Al1 Cu3 In2 Pt6 [#12] by DFT-r2SCAN → elastic Debye temperature 287.2 K